We ran PBE0@PBE on InPb2TaO6 in P4/mmm (under an applied pressure of 12 GPa) and found that its calculated band gap is 3.7 eV.
We ran rev-vdW-DF2 on TeBr2 in P42/mnm (in the TeI2 lattice) and found that its calculated direct gap Eg,dir is 0.303 eV.
When BAlAsSb in R3m is calculated with GGA-PBE, the harmonic mean of the directional hole effective masses is 0.205 m0.
We ran PBE+U on Eu4SrBr10 in R-3m and found that its largest atomic spin magnetic moment is 6.740 μB.
When LiFeNbO4 in Imma (under +1.5% shear between [100] and [010]) is calculated with GGA-PBE, the net spin moment is 0.6 μB/atom.
When RhNiAl2 in P4/mmm (+2.4% axial strain along [001] at fixed cross-section) is calculated with GGA-PBEsol, the density of electronic states g(E) within roughly 0.2 eV on either side of the Fermi level is 0.421 states/eV per atom, the mean magnitude of the group velocity on the Fermi surface is 4.701 10⁵ m/s, the E(ε) − E(0) is 5.163 meV/atom and the axial stress under uniaxial loading (tensile positive) is 5.399 GPa.
When InAlPAs in P3m1 is calculated with GW (G0W0@PBE), the calculated direct gap Eg,dir is 1.944 eV.
When WMoCo6 in P-6m2 (+2% axial strain along [0001] at fixed cross-section) is calculated with PET-OMat-S (machine-learned potential), the E(ε) − E(0) is 6.178 meV/atom and the axial stress under uniaxial loading (tensile positive) is 8.397 GPa.
When Pr2CuO4 in I4/mmm (-1% axial strain in the [100] direction) is calculated with GGA-PBEsol (remark: doubtful: the reference from which the result counts may be unsound), the E(ε) − E(0) is -0.917 meV/atom.
We ran rVV10 on Ge2SSe in Pmn21 and found that its average volume per atom is 24 Å³ per atom.
We ran DFT-LDA on Sn2ZrTiO6 in Pmm2 (+2% uniaxial strain along [001]) (remark: doubtful) and found that its harmonic mean of the directional hole effective masses is 0.554 m0.
When a sheet of SnS2 (+1.6% uniaxial strain along a shortest lattice vector, other dimensions held) is calculated with GGA-PBEsol, the VBM depth below vacuum is 6.8 eV.
We ran revTPSS on CaCo2O4 in Pnma (-1% axial strain in the [100] direction) and found that its calculated band gap is 0.8 eV.
When CdZn2O3 in Imm2 (+0.75% biaxial strain in the (100) plane) is calculated with PBE+D4 (remark: doubtful: the gap is so narrow that the bands may be crossed or inverted), the calculated direct gap Eg,dir is 0.121 eV.
When Cu2CdSnO4 in C2/m (-0.75% (001) biaxial strain) is calculated with GGA-PBE, the average volume per atom is 14 Å³ per atom.
We ran GGA-PBE on Cd2SeTe in R3m (-2.4% (0001) biaxial strain) and found that its lattice strain perpendicular to the (0001) planes is 1.935 %.